DFT results

the reaction HMe-amd* → Me-amd* + H* on Ni/Si-terminated NiSi(111) (HMe-amd: N,N'-dimethylacetamidine, Me-amd: N,N'-dimethylacetamidinate) was studied in rev-vdW-DF2 (remark: not checked against measurements), where its ΔE of reaction with adsorbates at infinite separation equals -0.32 eV.
Within RPBE ΔSCF on r2SCAN+rVV10 geometries, an Al atom (bonded to 2 C and Cl, and to N of the surface) of intact adsorbed AlMe2Cl on pristine TiN(100) (adsorbed at an areal density of 0.86/nm²) (remark: not checked against measurements) is found to have an Al 2p3/2 CLS (reference: Al bonded to 2 C and Cl in AlMe2Cl gas, WF of the adsorbate-free surface added) of -3.74 eV.
MoCl5* → MoCl4* + Cl* on Mo(110) precovered with 10.7 NH/nm² (slab area 1.12 × 10⁻¹⁴ cm² per cell) was studied in r2SCAN+rVV10//rev-vdW-DF2 (remark: the same calculation in rev-vdW-DF2 missed its lab check on clean surfaces' barriers; the barrier may be too high, as the path starts above the reactants' lowest state; the layer rearranges into a higher form than its reference, and a lower one may exist; the clean surface's value is doubtful), where its transition-state energy relative to that on the clean surface, both referenced to the gas phase equals 4.72 eV.
The etch step (*N)SiF3 + HCl(g) → *NH + SiClF3(g) (HCl breaking the last Si-N back bond; once the site has reacted with 2 HF) on β-Si3N4(0001) with 6.0 OH and 6.0 NH per nm² (1.50 nm² cell) was studied in r2SCAN+rVV10 (remark: the reference surface relaxed to a lower form; the surface is metastable, as it has a lower form), where its ΔE_ZPE, adsorbed reactant to TS equals -0.05 eV, its ZPE correction to the transition-state energy relative to the separated reactants equals 0.00 eV, its zero-point vibrational energy (ZPVE) correction to the pre-reaction adsorption energy equals 0.05 eV and its ZPE correction to the reaction energy (separated reactants → separated products) equals 0.11 eV.
Within ωB97M-V//PBE0-D3(BJ) in PySCF, the gas-phase reaction TeMe(SH) → TeMe + SH (remark: not checked against measurements; spin-orbit coupling is treated only roughly) is found to have a bond dissociation enthalpy, ΔH_298 of 214.4 kJ mol⁻¹.
wurtzite AlN with In on 4.17% of the cation sites (stress-free, one quasi-random Al46In2N48 cell) was studied in r2SCAN meta-GGA, where its piezoelectrically stiffened longitudinal sound velocity along the c axis equals 10.73 km/s.
Within scalar-relativistic CCSD(T), an isolated system of one neutral beryllium atom and one neutral manganese atom (head-on approach along the lowest potential curve found, at the stated c.m. energy) (remark: not checked against measurements; less sure, as one determinant describes the pair poorly) is found to have a classical turning point at 3 eV of 1.619 angstrom.
The reaction O-H* + Ru(chd)(CO)3 → O-Ru(CO)3(chd·H)* (Ru(chd)(CO)3 = tricarbonyl(1,3-cyclohexadiene)ruthenium) at a full inhibitor layer of butylphosphonic acid (bound by BuPO3H2 + OH* → PC4H10O3* + H2O; 0.7 per nm²) on methylated amorphous SiO2 (a model of SiOCH), with 2.8 Si-CH3 and 1.4 OH per nm² (1.45 nm² cell) was studied in rev-vdW-DF2//r2SCAN+rVV10 (remark: not checked against measurements; a higher saddle may lie on the way; an unconfirmed saddle; one patch of a glass that a learned potential made; the slab may have a lower form), where its apparent activation energy relative to the separated reactants equals 2.43 eV, its activation barrier from the adsorbed state equals 3.03 eV and its transition-state destabilization by the inhibitor (positive if raised), inhibited minus uninhibited surface at their respective best sites equals 1.77 eV.
Within LAK on r2SCAN geometries, a Ga atom (bonded to 4 O; 3.41 Å from the defect) at an O vacancy holding two H (charge 0; as two H on metals; the missing O was bonded to 3 Ga; nearest metals Ga at 1.8 Å, Ga at 2.0 Å, Ga at 2.4 Å, Ga at 2.8 Å and Zn at 3.2 Å) in amorphous multicomponent oxide with In, Ga and Zn cations in a mole ratio of 1:4:1 (remark: such values missed their lab check; a learned potential made the glass) is found to have a NQCC C_Q for Ga-71 of -10.2 MHz.
Within r2SCAN+rVV10, a free-standing (111) film of 5 cation layers cut from polar orthorhombic (Pca21) Hf0.5Zr0.5O2 (polar axis c, Hf and Zr in alternate planes, at -1.5% biaxial strain, bare) (remark: not checked against measurements) is found to have an in-plane stress along the 7.04 Å cell edge in the bulk crystal at the same strain (tensile positive) of -5.99 GPa, a σyy of the identically strained bulk (in-plane y ⊥ 7.04 Å lattice vector, tensile > 0) of -6.85 GPa and a magnitude of σxy in the identically strained bulk (x along the 7.04 Å cell edge, y in-plane) of 0.53 GPa.
An isolated 0.69 nm thick (111) slab of Al (Fm-3m, no. 225) (3 monolayers) was studied in RPBE on rescaled r2SCAN geometries (remark: this method missed its lab check on elements' work functions), where its work function Φ equals 3.82 eV.
The reaction C3H8(g) → CH(CH3)2* + H* (dissociative adsorption; CH(CH3)2 goes to the Ga atom and H to the N atom) at two bonded surface atoms (bare Ga and bare N) on GaN(10-10) clean surface (slab model with a 1.32 nm² lateral cell) was studied in r2SCAN+rVV10, where its product-state bond length of the newly formed C–Ga bond equals 1.98 angstrom and its product-state bond length of the newly formed H–N bond equals 1.02 angstrom.
Within r2SCAN meta-GGA, He trapped at a vacancy in Rh (Fm-3m) (He next to 12 Rh) (remark: rough, from a coarse k-mesh) is found to have a defect relaxation volume of -1.8 Å^3.
Within a mean-field microkinetic model on optB88-vdW//rev-vdW-DF2 (worse than guessing on published processes), thermal ALD of RhSi on Si-terminated MnP-type RhSi(011) (axes b < a < c) from [RhCl(CO)2]2, then SiH4, then H2 (doses: 10 Pa for 2 s then 100 Pa for 10 s then 100 Pa for 10 s, with 5 s purges) (remark: this model missed its lab check; growth from the precursor alone may be false; the model has no sink for the precursor's carbon, so any that stays limits growth; some by-products' volatility is assumed; saturation is unsure, as dense layers rebuild the surface; a dose's limit may be the assumed depth at some temperatures) is found to have an ALD window lower temperature limit, 50–400 °C scan of 175 °C.
Within transition-state theory on rev-vdW-DF2//r2SCAN+rVV10, the etch step (*Ge)SiH2F + H2O(g) → *GeH + SiH2F(OH)(g) (H2O breaking the last Si-Ge back bond) on Ge(111) surface with each topmost Ge atom bonded to one H atom (simulation box with 1.25 nm² in-plane area) (remark: r2SCAN+rVV10 missed its lab check on barriers) is found to have a base-10 logarithm of the reaction rate in s⁻¹ per unoccupied site, starting from the gaseous reactant at 1 Torr and 25 °C of -10.7, a base-10 logarithm of the reaction rate in s⁻¹ per unoccupied site, starting from the gaseous reactant at 1 Torr and 250 °C of -5.5, a base-10 logarithm of the reaction rate in s⁻¹ per unoccupied site, starting from the gaseous reactant at 1 Torr and 600 °C of -2.7, a log10 of the elementary-step rate constant in s⁻¹ from the adsorbed state at T = 25 °C of -3.5 and a log10 of the elementary-step rate constant in s⁻¹ from the adsorbed state at T = 250 °C of 3.1.
the reaction of adsorbed N(CH3)2 with adsorbed CH3OH to form adsorbed HN(CH3)2 and CH3O on W(110) was studied in harmonic transition-state theory on rev-vdW-DF2 (remark: this method missed its lab check on barriers), where its log10 of the forward rate constant in s⁻¹ at 200 °C, per site at unit coverages equals 7.8, its log10 of the forward rate constant in s⁻¹ at 300 °C, per site at unit coverages equals 8.7, its log10 of the forward rate constant in s⁻¹ at 400 °C, per site at unit coverages equals 9.3 and its log10 of the reverse rate constant in s⁻¹ at 300 °C, per site at unit coverages equals 3.3.
Within HISS, the N_O defect in a-In-Ga-Zn-O with a cation ratio of In:Ga:Zn = 2:1:1 (first shell of the O site before the defect is introduced: Ga at 1.87 Å, In at 2.05 and 2.14 Å) (remark: a learned potential made the glass; not checked against measurements, and a related check on crystals missed; one site in one model) is found to have a reaction energy for filling the oxygen vacancy with ½N2 (charge state 0 → -1, Fermi level at the CBM, negative if favorable) of 0.15 eV and a reaction energy for filling the oxygen vacancy with ½N2 (charge state +2 → -1, Fermi level at the CBM, negative if favorable) of -1.63 eV.
Nb (Im-3m) (in tension along [110], other stresses relaxed) was studied in r2SCAN meta-GGA, where its transverse strain ε⊥ orthogonal to [001] and the load under an applied tensile strain of 1% equals -0.9 %, its transverse strain ε⊥ orthogonal to [001] and the load under an applied tensile strain of 1.75% equals -1.6 % and its transverse strain ε⊥ orthogonal to [001] and the load under an applied tensile strain of 2.5% equals -2.4 %.
Within r2SCAN meta-GGA, the P_i defect in zinc-blende AlAs is found to have a Q_Bader(P), q = -1 of -1.63 e.
A Cl atom (bonded to Al and Ni of the surface) of reacted PCl3 (split into P (on Al and Ni) and 3 × Cl (on Al and Ni)) on pristine NiAl(110) (adsorbed at an areal density of 1.08/nm²) was studied in r2SCAN ΔSCF on r2SCAN+rVV10 geometries (remark: not checked against measurements; other products may be lower), where its ΔEB(Cl 2p3/2) relative to P-bonded Cl in PCl3 gas with the surface's pre-adsorption work function added equals -3.11 eV, its initial-state Cl 2p3/2 chemical shift referenced to P-bonded Cl in the free PCl3 molecule, after adding the surface's pre-adsorption work function equals -0.36 eV and its Cl 2p3/2 final-state shift (screening part only) vs. P-bonded Cl in PCl3(g), after adding the adsorbate-free surface work function equals -2.75 eV.
The O_i-V_Si complex in Si-I (ground-state structure at each charge state q) was studied in HSE06 hybrid DFT, where its relaxation volume for q = -1, EF at the VBM equals -11.7 Å^3, its relaxation volume in charge state -1 with the Fermi level at the conduction band minimum equals -8.8 Å^3, its (dE_f/dε_∥)_min over orientations, (001) biaxial strain, tension positive, q = -1, EF = E_VBM equals 17 meV/%, its upper bound over defect orientations of the formation energy change per unit tensile biaxial strain in the (001) plane, charge -1, Fermi level at VBM equals 235 meV/%, its strain derivative of the defect formation energy for uniaxial stress along [110] (tensile strain positive), charge state -1, EF at the VBM, minimum over defect orientations equals 8 meV/% and its strain coefficient of the formation energy (tension positive) for uniaxial loading along [110] with free lateral relaxation, most positive over orientations, charge -1, Fermi level at EV equals 168 meV/%.
Within harmonic transition-state theory on rev-vdW-DF2, the reaction Ru(CH2CHCHCH2)(PhEt)* → Ru(CH2CHCHCH)(PhEt)* + H* on Ru(0001) precovered with 3.8 NH per nm² (1.59 nm² cell, PhEt: ethylbenzene) (remark: this method missed its lab check on clean surfaces' barriers; may be too fast, as any rise to the separated fragments isn't counted) is found to have a log10(k1/s⁻¹), forward step, T = 200 °C of 10.6, a log10(k1/s⁻¹), forward step, T = 300 °C of 10.9, a log10(k1/s⁻¹), forward step, T = 400 °C of 11.2 and a log10 of the reactive uptake coefficient at 300 °C, excluding site blocking by the layer of 0.0.
gaseous Zn2(C7H16NO)2(Et)2 (C7H16NO has SMILES CN(C)CCC(C)(C)[O-]) (from the crystal with space group P21/c, 2 formula units per primitive cell) was studied in rev-vdW-DF2, where its net dipole moment equals 0.00 D, its harmonic frequency of the softest vibrational mode equals 25 cm-1, its mean Zn–O bond distance equals 2.010 angstrom, its mean Zn–C bond distance equals 1.979 angstrom and its mean Zn–N bond distance equals 2.243 angstrom.
Within HSE06 on r2SCAN+rVV10 geometries, a 3-layer stack of MoS2 in AbA BcB CaC stacking (sites lettered from the bottom, anions in capitals) (remark: not checked against measurements) is found to have a calculated electronic band gap of 1.56 eV.
N-doped Si3Ge (P-4m2, 1.5×10²¹ cm⁻³, 12.5% of Ge sites substituted) (ordered alloy, periodic array of neutral dopants, at the undoped r2SCAN lattice, site symmetry m, no spin-orbit coupling) was studied in LAK on r2SCAN geometries (remark: not checked against measurements; another form is close in energy, and other methods may prefer it), where its calculated majority-spin in-gap impurity band centroid above the valence band edge equals 0.08 eV, its calculated lowest energy of the dopant-induced majority-spin band in the gap, referenced to the top of the valence band equals -0.13 eV, its calculated energy above Ev of the top of the majority-spin impurity band in the band gap equals 0.20 eV, its occupancy of the majority-spin in-gap impurity band equals 100 %, its N character of the majority-spin in-gap impurity band equals 12 % and its projection of the spin-up (majority) in-gap impurity band onto the atoms adjacent to N equals 36 %.
Within B2GP-PLYP-D3(BJ)//ωB97X-D3(BJ), the gas-phase ion-pair formation e⁻ + MeCpH → C6H7⁺ (SMILES [CH2]C1=CC=CC1) + H⁻ + e⁻ (parent molecule: 1-methylcyclopentadiene) (remark: not checked against measurements) is found to have a thermochemical threshold Eth(0 K) of 9.73 eV.
B in place of one Si atom in the top plane of the Co/Si-terminated CoSi2(110) surface was studied in rev-vdW-DF2 (remark: this method missed its lab check on pure metals), where its E_form(B_Si) with respect to BH3(g) − 3/2 H2(g) and solid Si equals 0.12 eV and its energy of segregation from the corresponding site 3.8 Å deep to this site (negative if favorable) equals -0.21 eV.
The Rh_Si defect in 4H-SiC (P6_3mc, no. 186) (at the 2b Wyckoff position with 4 C nearest neighbours, average distance 1.89 Å) was studied in r2SCAN with HSE06 band edges (remark: such peaks were too low in GaN), where its luminescence band maximum for radiative capture of a hole by the defect with charge 0 equals 1.48 eV.
The reaction [C2H5O]* + HfCp(NMe2)3 → NMe2* + [C2H5O]Hf(C5H5)(NMe2)2 (HfCp(NMe2)3 = (cyclopentadienyl)tris(dimethylamido)hafnium) at a full inhibitor layer of ethanol (bound by EtOH + OH* → C2H5O* + H2O; 5.9 per nm²) on amorphous HfO2 with 6.7 OH per nm² (1.19 nm² cell) was studied in rev-vdW-DF2//r2SCAN+rVV10 (remark: not checked against measurements; in the adsorbed product the ligand only bridges to the surface; one patch of a glass that a learned potential made), where its ΔE_rxn (separated reactants → adsorbed products) equals 2.09 eV.
Within r2SCAN meta-GGA, an In atom (bonded to 5 O; to 6 O without the defect; 3.80 Å from the defect) at interstitial H (charge +1; as a hydroxyl; nearest metals Zn at 2.6 Å, Zn at 2.6 Å, In at 2.8 Å, In at 2.9 Å and Ga at 3.2 Å) in reduced-density amorphous InGaZnO4 (ρ = 5.24 g cm⁻³) (remark: such values missed their lab check, which had only other elements; a learned potential made the glass) is found to have a ¹¹⁵In quadrupole coupling C_Q (eQV_zz/h) of 360 MHz and a ηQ of 0.69.
N_O in a-Ga2O3 (in place of an O atom that had three Ga nearest neighbors at 1.79, 1.86 and 1.98 Å) was studied in HSE06 (relaxed in HSE06) (remark: a learned potential made the glass; not checked against measurements, and a related check on crystals missed; one site in one model), where its (1+/0) CTL below the CBM equals 2.29 eV, its (0/1−) CTL below the CBM equals 1.38 eV, its (1+/1−) CTL above the VBM equals 1.62 eV, its (1+/0) CTL above the VBM equals 1.17 eV and its (0/1−) CTL above the VBM equals 2.08 eV.
the reaction cyclo[CH2CH2CHCHCH]* → CpH* + H* on Co(0001) was studied in rev-vdW-DF2 (remark: not checked against measurements), where its ΔE of reaction with adsorbates at infinite separation equals -0.37 eV.